DFT results

According to ωB97M-V//ωB97X-D3(BJ), gaseous ReF2 (name: rhenium difluoride) has a Re 6s contribution to the orbital occupied by the extra electron at the optimized anion geometry of 70 %, a Re 5d contribution to the orbital occupied by the extra electron at the optimized anion geometry of 27 % and an excess-electron orbital RMS radius (optimised anion) of 1.9 angstrom.